With r2SCAN meta-GGA, we obtain for a complex of an As atom occupying a Si lattice site and a Ga atom occupying a Si lattice site in alpha-quartz SiO2 (most favourable atomic arrangement for each defect charge) (remark: the pair may not be bound; not checked against measurements) a minimum principal component of the elastic dipole tensor, charge state -2, Fermi level at the valence band maximum (positive for expansion) of -0.9 eV, a middle of the three eigenvalues of the elastic dipole P, charge state q = -2, Fermi level pinned at the VBM, P > 0 for expansion of 4.3 eV and a maximum principal elastic dipole, charge -2, E_F − E_VBM = 0 (positive for expansion) of 15.2 eV. Calculations on rhombohedral InGaZnO4 (R3m) with Sc substituting for 11.1% of the Zn (1.4×10²¹ dopants per cm³) (crystal with separate Ga and Zn layers, neutral dopants in a periodic supercell, undoped r2SCAN lattice parameters, without SOC) with TASK on r2SCAN geometries (remark: not checked against measurements) yield a Fermi energy referenced to the CBM (RBA, dopant-free host, same electron density) of 1.249 eV and a rigid-band density of states at the Fermi level of the undoped host at the same electron concentration of 2.1e+21 per eV per cm³. Calculations on an N atom (bonded to 2 C and Si, and to Zn of the surface) of intact adsorbed SiMe3(NMe2) on hydroxylated wurtzite ZnO(0001), with 5.6 bridging OH per nm² (coverage 0.92 per nm²) with r2SCAN on r2SCAN+rVV10 geometries (remark: the slab has an unscreened polarization field; a bond of the surface opens) yield a ground-state partial charge on N from Bader analysis of -1.46 e, a final-state partial charge on N from Bader analysis, including the charge of the core hole of -1.31 e and a core-hole-induced increase in the adsorbate's Bader electron count (overestimates CT) of 0.18. With HSE06 on r2SCAN geometries, we obtain for an O atom (bonded to 4 In; 3.47 Å from the defect) at interstitial H (charge -1; as H on metal; nearest metals In at 1.7 Å, Zn at 2.2 Å, Ga at 3.0 Å, In at 3.1 Å and In at 3.5 Å) in amorphous phase of In-Ga-Zn-O with 10:1:1 cation stoichiometry (remark: such values missed their lab check; a learned potential made the glass; usually not the lowest form at this charge; includes a lasting rearrangement of the glass) a ¹⁷O QCC (C_Q) of 2.50 MHz. With r2SCAN-D4/SMD//B3LYP-D4, we obtain for Ti–O bond cleavage in Ti(OH)F2-OTi(OH)3 (a cluster model of TiO2) by H2O2 in aqueous solution with the reagent's O–O bond left intact (1 M etchant, 3 more waters treated explicitly, bond from the metal to the incoming group forms first) (remark: this method missed its lab check; the metal has fewer neighbors than in many solids, so may react far more easily than its film; the metal may hold too few waters; ωB97M-V's barriers on metals are below measured ones; forms with a further bridge, which can be much lower, were left out) an activation free energy at 25 °C (largest rise from the reactants or any earlier minimum) of 41.6 kJ mol⁻¹ and a log10 of the pseudo-first-order Eyring rate constant per bond in s⁻¹ at 25 °C and 1 mol/L etchant of 5.5. With PBEsol ΔSCF on r2SCAN+rVV10 geometries, we obtain for a surface Hf atom (bonded to 6 O; 0.9 Å below the adsorbate-free surface's top heavy atom) beside intact adsorbed trisilylamine on bare, unpassivated (001) surface of the monoclinic polymorph of HfO2 (θ = 0.95 nm⁻²) (remark: its lab check passed, but had no case like this; the surface is metastable, as it has a lower form; its calibration, in a metal, may not carry over; at best metastable, as a reacted form is lower; a bond of the surface opens; less sure for a transition metal in a compound) a binding energy E_b of the hafnium 4f7/2 level with respect to the vacuum level of the surface without adsorbates (calibrated to one measured line) of 21.86 eV. Calculations on a surface Si atom (bonded to 3 Si, and to Sb of the adsorbate; level with the adsorbate-free surface's top heavy atom) beside the adsorbed product of the step Si-H* + SbCl3 → Si-SbCl2* + HCl on H/Si(100)-(2×1) (1 ML, one H per dimer atom) (θ = 0.85 nm⁻²) with r2SCAN ΔSCF on r2SCAN+rVV10 geometries (remark: its lab check passed, but had no case like this; the product may have lower forms) yield an initial-state contribution to the Si 2p3/2 core-level shift relative to the substrate peak of 0.21 eV. With r2SCAN on r2SCAN+rVV10 geometries, we obtain for a surface O atom (bonded to 3 La, and to Al of the adsorbate; 0.7 Å below the adsorbate-free surface's top heavy atom) beside the adsorbed product of the step O-H* + AlMe2Cl → O-AlMeCl* + CH4 on hydroxylated hexagonal La2O3(0001), with 10.0 OH per nm² (coverage 0.83 per nm²) (remark: one of several forms of this termination; the surface is metastable, as it has a lower form; the product may have lower forms; a little less sure, as it converged slowly) a final-state partial charge on O from Bader analysis, including the charge of the core hole of -0.90 e. With transition-state theory on RPBE//r2SCAN+rVV10, we obtain for the reaction H2S(g) → SH* + H* (dissociative adsorption) at the two atoms of one dimer (bare As and bare As) on clean AlAs(001) in its c(4×4)-β reconstruction (block-centre dimer, cell 1.28 nm²) (remark: r2SCAN+rVV10 missed its lab check on barriers) a log10 of the number of barrier crossings per second per free site from the gas at 1 Torr and 400 °C of -8.3, a log10 of the number of barrier crossings per second per free site from the gas at 1 Torr and 550 °C of -6.2 and a log10 of the number of barrier crossings per second per free site from the gas at 1 Torr and 700 °C of -4.7. With rev-vdW-DF2, we obtain for the band of the C-H stretch of CH3 bonded to C (the lower in wavenumber of 2 such; one mode per cell) at the reacting site after the step ZnEt2 → ZnEt* + Et* on Ru(0001), with a quarter layer of O in hcp hollows (2×2) (1.0 nm² surface cell) (remark: the product may have lower forms) an average interatomic distance in the bonds that stretch of 1.138 Å. With rev-vdW-DF2, we obtain for gaseous MgC16H34N4, the monomer of Mg2(C8H17N2)4 (C8H17N2 has SMILES CC[N-]C(C)=NC(C)(C)C) (from the crystal with space group P21/c, 4 formula units per primitive cell, an ordered model of a disordered crystal) a molecular dipole moment of 0.11 D. Calculations on C on O's site near the interface of amorphous HfO2 on amorphous In3GaZn2O8 (0.5 Å into the amorphous In3GaZn2O8 from interface 1) with TASK (remark: one site in one model; a metastable level in HSE06; the glass itself may hold the carrier; includes a wider rearrangement of the stack; the same calculation in HSE06 missed its lab check) yield a Fermi level above the amorphous In3GaZn2O8 VBM at which charge states +4 and +3 have equal formation energy of 1.91 eV, a Fermi level above the amorphous In3GaZn2O8 VBM at which charge states +3 and +2 have equal formation energy of 0.82 eV, a Fermi level above the amorphous In3GaZn2O8 VBM at which charge states +1 and 0 have equal formation energy of 1.87 eV and a Fermi level above the amorphous In3GaZn2O8 VBM at which charge states 0 and -1 have equal formation energy of 1.67 eV. With r2SCAN+rVV10, we obtain for zinc blende ZnS doped with 25% Ca on the cation sites (fully relaxed, single Zn36Ca12S48 SQS) (remark: not checked against measurements) a relative energy with respect to the wurtzite phase of 30.7 meV per formula unit. With HSE06 hybrid DFT, we obtain for a P atom occupying a Si lattice site in zircon-type ZrSiO4 (charge 0, spin 1/2, about Cs symmetry, nucleus: Zr with 8 O at 2.19 to 2.33 Å, with the most spin) (remark: this charge is never the stable one) a site spin magnetisation (Voronoi-cell integration) of 0.718 electrons, a PAW-sphere s spin population of the atom of 0.062 electrons, a p contribution to the site's PAW-sphere spin magnetisation of -0.003 electrons, an atomic d spin population ρ_d (PAW sphere) of 0.572 electrons and a f-orbital spin population in the atom's PAW sphere of 0.001 electrons. With RPBE//rev-vdW-DF2, we obtain for the TiSi2(111) surface reaction SiH2I2* → SiH2I* + I* (C54 structure, Si-terminated slab, 15.4 at./nm² of preadsorbed F) (supercell area of 1.36 nm²) (remark: the layer has a lower arrangement that the search missed; the surface itself rearranges; counts from the reactant's rearranged layer; the top may be too high, as its layer is in a higher form than the reactant's; may include a further rebuilding of the surface; it binds differently on the clean surface) a coverage-induced shift of the transition-state energy from its clean-surface value, both relative to the gas phase of 2.64 eV. With r2SCAN+rVV10, we obtain for a structurally rearranged, initially clean (001) face of monoclinic ZrO2 with 5.6 oxygen atoms per square nanometer each replaced by 2 Cl (1.07 nm² supercell) (remark: a rebuilt layer, which a real surface needn't reach) a ⟨q_Bader⟩ before modification, surface Zr sites taking up 2 added Cl of 2.61 e, a ⟨q_Bader⟩ after modification, surface Zr coordinated by 2 added Cl of 2.62 e, a mean interatomic distance, prior to modification, along the Zr–O back bonds that stay intact, for surface Zr binding 2 added Cl of 2.154 Å and an average length of the unbroken Zr–O back bonds after surface modification, for surface Zr atoms with 2 added Cl attached of 2.118 Å. Calculations on the gas-phase abstraction Ir(EtCp)(CO)2 + O → Ir(cyclo[C(CH2CH2)CHCHCHCH])(CO)2 + OH with PW6B95-D3(BJ)//ωB97X-D3(BJ) (remark: the same calculation in ωB97M-V missed its lab check on transition metals' reaction enthalpies) yield a molar reaction enthalpy Δ_rH at T = 298 K of -4.8 kJ mol⁻¹. With G0W0@ωB97X-D3(BJ)//ωB97X-D3(BJ), we obtain for gaseous InCl2(dmp) (name: dichloro(3-dimethylaminopropyl)indium) (remark: not checked against measurements) an electron binding energy of occupied level 26, numbered downward from the highest with degenerate levels taken together of 29.8 eV. With harmonic transition-state theory on RPBE//rev-vdW-DF2, we obtain for SiCl3N(CH3)2(ads) → N(CH3)2(ads) + SiCl3(ads) on Mo/Si-terminated t-MoSi2(110) (remark: only an estimate, as no saddle converged; the reactant is unbound in this method, so this means little) a decadic logarithm of the forward rate coefficient in s⁻¹ at 200 °C of 6.1, a decadic logarithm of the forward rate coefficient in s⁻¹ at 300 °C of 7.5 and a decadic logarithm of the forward rate coefficient in s⁻¹ at 400 °C of 8.4. With r2SCAN meta-GGA, we obtain for cation-codoped polar orthorhombic Hf0.5Zr0.5O2 containing La (6.25% of cation sites) and W (3.12% of cation sites) (cell and ions relaxed to zero stress, single Zr15Hf14La2WO64 SQS cell, single-domain state, 1 along the long axis, 3 along P measured from the fluorite phase) (remark: not checked against measurements) a d33 of -2.3 pm/V, a d31 of -9.4 pm/V, a d32 of -2.0 pm/V, a d15 of -6.1 pm/V, a d24 of 6.6 pm/V and an effective piezoelectric coefficient d33,f of a clamped film along c of -4.95 pm/V. Calculations on perovskite SrTiO3:Pb (2 Pb_Sr per 8 f.u.) (one SQS, stress-free, space group Pm) with r2SCAN+rVV10 (remark: not checked against measurements) yield an oxygen character of the valence-band-edge states of 0.98 and a Ti character of the CBM of 0.94. With PBEsol ΔSCF on r2SCAN+rVV10 geometries, we obtain for a C atom (bonded to H and 2 C, and to W of the surface; one of 2 alike) of intact adsorbed (benzene)(1,3-cyclohexadiene)ruthenium on bare W(110) surface (θ = 0.88 nm⁻²) (remark: its lab check passed, but had no case like this; partly dissociated, with a bond stretched by over 18%) a C 1s core-level binding energy (CLBE, Fermi-level reference, aligned to one measured peak) of 283.82 eV. With r2SCAN ΔSCF on r2SCAN+rVV10 geometries, we obtain for a C atom (bonded to 3 H and S) of intact adsorbed MeSO3H on bare Co(0001) surface (θ = 1.19 nm⁻²) (remark: not checked against measurements; at best metastable, as a reacted form is lower) a core-level C 1s binding-energy shift (relative to C bonded to 3 H and S in gaseous MeSO3H, after adding the adsorbate-free surface's work function) of -1.58 eV, an initial-state part of the C 1s shift (relative to C bonded to 3 H and S in gaseous MeSO3H, after adding the adsorbate-free surface's work function) of 0.40 eV and a final-state (screening) part of the C 1s shift (relative to C bonded to 3 H and S in gaseous MeSO3H, after adding the adsorbate-free surface's work function) of -1.98 eV. With r2SCAN with HSE06 band edges, we obtain for a Co atom occupying a Hf lattice site in HfZrO4 (P-1, no. 2) (ordered phase of the alloy) (remark: less sure for a partly filled d or f shell; a lower state may be missing; the host's gap may be too narrow; this method missed its lab check) an E(+/2+) - E_VBM of 0.54 eV and an E_CBM - E(+/2+) of 4.84 eV.